Calculated properties

formula & symmetry & case & theory & remark & result \\
\hline
C$_{16}$H$_{6}$S$_{6}$ & C2/c, monoclinic & - & EV93 & - & directional harmonic mean hole mass ⟨1/m$_{h}$*⟩⁻¹ 1.542 mₑ \\
SnSrSe$_{2}$ & Pmc2$_{1}$, orthorhombic & - & DFT-r2SCAN & - & directional harmonic mean hole mass ⟨1/m$_{h}$*⟩⁻¹ 0.140 mₑ; Voigt–Reuss–Hill shear modulus 17.66 GPa; Young's modulus E in the Hill approximation 45.32 GPa; ΔE (vs. Cm phase) 2.78 meV/atom; ν (Hill average) 0.283 \\
Pb$_{3}$MgS$_{4}$ & C2/m, monoclinic & -1% (001) biaxial strain & DFT-r2SCAN & - & directional harmonic mean hole mass ⟨1/m$_{h}$*⟩⁻¹ 0.242 mₑ; strain energy 1.710 meV/atom; mean biaxial stress (tension positive) -1.083 GPa \\
ordered Cs$_{1.5}$K$_{1.5}$H$_{2}$F & C2, monoclinic & - & DFT-PBEsol & doubtful & directional harmonic mean hole mass ⟨1/m$_{h}$*⟩⁻¹ 1.262 mₑ \\
CdAu$_{2}$SiSe$_{4}$ & I-42m, tetragonal & - & TASK & - & directional harmonic mean hole mass ⟨1/m$_{h}$*⟩⁻¹ 0.156 mₑ \\
C4H5N3O2 & P1 & - & EV93 & - & directional harmonic mean hole mass ⟨1/m$_{h}$*⟩⁻¹ 1.935 mₑ \\
ordered In$_{0.5}$Sc$_{0.5}$N & P-3m1, trigonal & - & DFT-PBEsol & doubtful & directional harmonic mean hole mass ⟨1/m$_{h}$*⟩⁻¹ 0.251 mₑ \\
B1 RbF & - & - & LDA (VWN) & doubtful & directional harmonic mean hole mass ⟨1/m$_{h}$*⟩⁻¹ 2.724 mₑ \\
In$_{2}$MgSe$_{2}$Te$_{2}$ & C2, monoclinic & -1.2% (001) biaxial strain & OFR2 & - & directional harmonic mean hole mass ⟨1/m$_{h}$*⟩⁻¹ 0.304 mₑ \\
BeCdPb$_{2}$Te$_{4}$ & P3m1, trigonal & - & DFT-r2SCAN & - & directional harmonic mean hole mass ⟨1/m$_{h}$*⟩⁻¹ 0.551 mₑ \\
C18H8N4O2 & C2/m & at 1 GPa & DFT (LDA) & - & directional harmonic mean hole mass ⟨1/m$_{h}$*⟩⁻¹ 1.557 mₑ \\
Ca$_{4}$SbBr$_{5}$ & C2/m, monoclinic & uniaxial strain ∥ [010]: +3%, transverse dimensions constant & PBEsol+D3(BJ) & - & directional harmonic mean hole mass ⟨1/m$_{h}$*⟩⁻¹ 0.615 mₑ \\
InKS$_{2}$ & C2, monoclinic & - & DFT-r2SCAN & - & directional harmonic mean hole mass ⟨1/m$_{h}$*⟩⁻¹ 0.938 mₑ \\
Sr2OTe & P4/nmm & at 4 GPa & DFT-PBEsol & - & directional harmonic mean hole mass ⟨1/m$_{h}$*⟩⁻¹ 0.581 mₑ; median optical transition energy 5.531 eV \\
Mn4Si7 & P-4c2 & -1.6% uniaxial strain along [001] & DFT-PBEsol & - & directional harmonic mean hole mass ⟨1/m$_{h}$*⟩⁻¹ 1.832 mₑ; strain energy 3.433 meV/atom; uniaxial stress (+ tensile, − compressive) -5.987 GPa \\
MgZnPb2P4O16 & C2/m & - & DFT-r2SCAN & - & directional harmonic mean hole mass ⟨1/m$_{h}$*⟩⁻¹ 2.054 mₑ \\
wolframite-type TaGaO$_{4}$ & - & - & DFT-r2SCAN & doubtful & directional harmonic mean hole mass ⟨1/m$_{h}$*⟩⁻¹ 2.110 mₑ \\
zircon-type ScPO$_{4}$ & - & uniaxial [100] strain of +2.4% & DFT-PBEsol & - & directional harmonic mean hole mass ⟨1/m$_{h}$*⟩⁻¹ 2.445 mₑ; strain energy 3.994 meV/atom; uniaxial stress (+ tensile, − compressive) 5.303 GPa \\
wurtz-kesterite ZnAg$_{2}$SiS$_{4}$ & - & uniaxial [010] strain of +1.5% & DFT-PBEsol & - & directional harmonic mean hole mass ⟨1/m$_{h}$*⟩⁻¹ 0.778 mₑ; strain energy 0.781 meV/atom; uniaxial stress (+ tensile, − compressive) 0.881 GPa \\
CO2-III & Cmce & - & PBEsol+D3 & - & directional harmonic mean hole mass ⟨1/m$_{h}$*⟩⁻¹ 2.529 mₑ \\
BiCs$_{6}$SbSe$_{6}$ & R3m, rhombohedral & - & DFT-PBEsol & - & directional harmonic mean hole mass ⟨1/m$_{h}$*⟩⁻¹ 1.725 mₑ; Voigt–Reuss–Hill shear modulus 5.41 GPa; Young's modulus E in the Hill approximation 14.06 GPa; elastic stiffness c11 15.71 GPa; elastic stiffness c12 4.91 GPa \\
monoclinic CaGe$_{2}$O$_{5}$ & - & -1.2% (100) biaxial strain & DFT-r2SCAN & - & directional harmonic mean hole mass ⟨1/m$_{h}$*⟩⁻¹ 2.555 mₑ; strain energy 4.014 meV/atom; mean biaxial stress (tension positive) -4.295 GPa \\
high tridymite (SiO$_{2}$) & - & +2.4% shear, axes [1-100] and [0001] & DFT-HSE06 & doubtful & directional harmonic mean hole mass ⟨1/m$_{h}$*⟩⁻¹ 1.410 mₑ \\
PbCO$_{3}$ & Pmmn, orthorhombic & - & r2SCAN+rVV10 & doubtful & directional harmonic mean hole mass ⟨1/m$_{h}$*⟩⁻¹ 2.679 mₑ \\